DFT results

Calculations on N₆PVZn₄ (space group Cm, #8) with hybrid DFT (HSE06) (remark: without LO-TO splitting) yield a top zone-centre optical mode of 947 1/cm. Calculations on Cs₃La₃STe₅ (space group Cm, #8) with r2SCAN+D3(BJ)-ATM yield an ε_∞ (isotropic average) of 5.262 and a directionally averaged long-wavelength refractive index of 2.294.